Computed values

amorphous InGaZnO4, O atom (neighbours Zn at 1.98 Å (which has 5 O), Zn at 2.09 Å (4 O), In at 2.14 Å (4 O), In at 2.36 Å (3 O); 3.03 Å from the defect) at an O vacancy holding one H (charge -1; as H on metal; the missing O was bonded to 2 In, 1 Ga and 1 Zn; nearest metals Zn at 1.6 Å, Ga at 2.2 Å, In at 2.4 Å, Ga at 3.1 Å and In at 3.3 Å) | r2SCAN meta-GGA (remark: not checked against measurements; a learned potential made the glass; metals trap two of the electrons, and in HSE06 such forms are almost never as stable as charge +1; without the cell's charged background, about 0.2 eV higher per unit of positive charge; with the core hole its sign may differ) | O 1s binding energy shift in the initial-state approximation, relative to the O mean in the pristine film: 0.22 eV | ΔEB(O 1s, initial state) with respect to the same site in the defect-free cell: 0.87 eV